{"formula": "Br* on Mo(321)", "xc": "optB88-vdW//rev-vdW-DF2", "remark": "the same calculation in rev-vdW-DF2 missed its lab check on binding energies", "adsorption free energy in the harmonic approximation at 200 °C and 10 Pa [eV]": -3.24, "adsorption free energy in the harmonic approximation at 300 °C and 10 Pa [eV]": -3.04, "adsorption free energy in the harmonic approximation at 400 °C and 10 Pa [eV]": -2.83}